{"compound": "monoclinic HfO2", "space_group": "P21/c, no. 14", "system": "H_i-Si_Hf pair, total spin moment of 0 μB in the +1 charge state and 1 μB in the 0 charge state", "method": "r2SCAN", "remark": "one charge is never the lowest (negative U); this method missed its lab check", "E(0/+) - E_VBM [eV]": 3.63, "E_CBM - E(0/+) [eV]": 0.95}
{"compound": "diamond cubic Si", "space_group": "Fd-3m, no. 227", "system": "Pt_Si-B_Si pair, total spin moment of 0 μB in the +1 charge state and 1 μB in the 0 charge state", "method": "DD-r2SCAN", "E(0/+) - E_VBM [eV]": 0.27, "E_CBM - E(0/+) [eV]": 0.88}
{"compound": "sapphire (Al2O3)", "system": "Si_Al-C_O pair, ground-state configuration in each charge state", "method": "r2SCAN", "remark": "not checked against measurements", "E(−/0) - E_VBM [eV]": 4.04, "pressure coefficient of ε(0/-1) − EV [meV/GPa]": 13, "pressure coefficient of the (0/-1) transition level relative to the conduction band, as depth below the CBM [meV/GPa]": 36}